near-interfacial C DB (three back bonds to Si) with added H in model 2 of a stack of SiO$_{2}$ on {0001}-oriented 4H-SiC, d = 1.0 Å into 4H-SiC, interface 2: SiO$_{2}$/C-face 4H-SiC(000$\bar{1}$); HSE06 (remark: one site in one model; shallow levels aren't counted; a lower structure may be missing); stable charge state q for all Fermi levels in the 4H-SiC gap: 0.00 e